[r²SCAN] Sr3WO6 (space group R-3), at 300 K: median mean free path of heat carriers = 67 nm, median v_g of heat-carrying phonons = 2.5 km s⁻¹, median τ of heat-carrying phonons = 23 ps
[r²SCAN] rhombohedral CaSnN2 (space group #166), evaluated at temperature T = 600 K: median mean free path of heat carriers = 15 nm, median v_g of heat-carrying phonons = 3.8 km s⁻¹, median τ of heat-carrying phonons = 3.8 ps
[r²SCAN] D03 Fe3Co (space group #225), evaluated at temperature T = 300 K: median mean free path of heat carriers = 56 nm, median v_g of heat-carrying phonons = 2.9 km s⁻¹, median τ of heat-carrying phonons = 17 ps
[r²SCAN] Sr3Pd2O6 (space group C2/c), at 600 K: median mean free path of heat carriers = 13 nm, median v_g of heat-carrying phonons = 2.8 km s⁻¹, median τ of heat-carrying phonons = 4.5 ps
[r2SCAN+U] orthorhombic NiTi2O5 (space group #63), evaluated at temperature T = 600 K: median mean free path of heat carriers = 24 nm, median v_g of heat-carrying phonons = 3.8 km s⁻¹, median τ of heat-carrying phonons = 4.4 ps
[r²SCAN] orthorhombic NaCdVO4 (space group #63), evaluated at temperature T = 300 K: median mean free path of heat carriers = 7.7 nm, median v_g of heat-carrying phonons = 2.5 km s⁻¹, median τ of heat-carrying phonons = 3.2 ps
[r2SCAN+rVV10] orthorhombic BaAu2SiS4 (space group #23), evaluated at temperature T = 300 K: median mean free path of heat carriers = 14 nm, median v_g of heat-carrying phonons = 1.3 km s⁻¹, median τ of heat-carrying phonons = 12 ps
[r2SCAN+U] tetragonal Cs4Mn2PdF12 (space group #141), evaluated at temperature T = 300 K: median mean free path of heat carriers = 9.8 nm, median v_g of heat-carrying phonons = 1.6 km s⁻¹, median τ of heat-carrying phonons = 5.1 ps
[r2SCAN+rVV10] hexagonal CrW3S8 (space group #187), evaluated at temperature T = 600 K: median mean free path of heat carriers = 160 nm, median v_g of heat-carrying phonons = 2.9 km s⁻¹, median τ of heat-carrying phonons = 31 ps
[r2SCAN+U] rhombohedral Sc3CrO6 (space group #148), evaluated at temperature T = 600 K: median mean free path of heat carriers = 25 nm, median v_g of heat-carrying phonons = 4.4 km s⁻¹, median τ of heat-carrying phonons = 5.5 ps
[r²SCAN] wurtzite-kesterite Cu2ZnSiS4, evaluated at temperature T = 600 K: median mean free path of heat carriers = 75 nm, median v_g of heat-carrying phonons = 2.8 km s⁻¹, median τ of heat-carrying phonons = 20 ps
[r²SCAN] Sm2SiO4Se (space group Pbcm), at 600 K: median mean free path of heat carriers = 5.7 nm, median v_g of heat-carrying phonons = 2.1 km s⁻¹, median τ of heat-carrying phonons = 3.0 ps
[r2SCAN+rVV10] Rb4CaBr6 (space group R-3c), at 300 K: median mean free path of heat carriers = 6.6 nm, median v_g of heat-carrying phonons = 1.4 km s⁻¹, median τ of heat-carrying phonons = 3.9 ps
[r²SCAN] monoclinic Cu3V2O8 (space group #14), evaluated at temperature T = 600 K: median mean free path of heat carriers = 23 nm, median v_g of heat-carrying phonons = 3.2 km s⁻¹, median τ of heat-carrying phonons = 5.9 ps
[r2SCAN+rVV10] Ba2LaAlS5 (space group Cmc21), at 600 K: median mean free path of heat carriers = 11 nm, median v_g of heat-carrying phonons = 2.0 km s⁻¹, median τ of heat-carrying phonons = 5.1 ps
[r2SCAN+U] orthorhombic In2MoSbO8 (space group #65), evaluated at temperature T = 600 K: median mean free path of heat carriers = 23 nm, median v_g of heat-carrying phonons = 3.6 km s⁻¹, median τ of heat-carrying phonons = 5.9 ps